Simulation summary

WC run on monoclinic TaNb₃BC₃ (space group Cm) (remark: doubtful: it includes the strain energy of another functional's geometry) finished: mixing energy relative to TaNb₃B₄ and TaNb₃C₄ in the Cm structure = 465.3 meV/atom